Crystal & Space group & Case & Method & Remark & Result \\
\hline
Cu2BeSnSe4 & I-4 & - & r2SCAN & - & isochoric specific heat at 298 K 0.322 J/(g K) \\
ordered RuSe$_{0.5}$S$_{1.5}$ & P2$_1$ & - & r2SCAN & signs depend on the cell's orientation & piezoelectric stress coefficient (e14) 0.01 C/m²; piezoelectric stress coefficient (e16) 0.05 C/m²; piezoelectric stress coefficient (e21) -0.02 C/m²; piezoelectric stress coefficient (e22) -0.10 C/m²; piezoelectric stress coefficient (e23) 0.01 C/m²; piezoelectric stress coefficient (e25) 0.02 C/m² \\
BaLaAgTe$_2$S & Cmcm & temp. 600 K & r2SCAN+rVV10 & - & lattice thermal conductivity 0.98 W/(m K); isotopically pure lattice thermal conductivity 0.98 W/(m K); lattice thermal conductivity in 100 nm grains 0.81 W/(m K); lattice thermal diffusivity 0.73 mm²/s; isochoric heat capacity 1.34 MJ/(m³ K); heat capacity weighted anharmonic linewidth percent of frequency 6.1 \\
CaAgSeF & P4/nmm & - & r2SCAN with spin–orbit coupling & - & undoped conductivity over relaxation time (900 K) 0.00073 ×10¹⁸ per Ω m s \\